{"compound": "Sn3S4Se2", "space_group": "C2/m, monoclinic", "system": "sheet, 1 layer", "method": "DFT-LDA", "ΔEf [eV/atom]": -0.4}